First-principles data

1. Li₄TeSeO₈ (P222₁): MACE-MPA-0+D3(BJ) (machine-learned potential) vt (polycrystal) 3.195 km s⁻¹, elastic-constant Debye temperature TD 485.9 K
2. Zn₂Pt₂Ba (I4/mmm), neutral Hᵢ, 25-atom host supercell: r²SCAN electronic density of states near the Fermi level (within about 0.4 eV) 0.338 states/eV per atom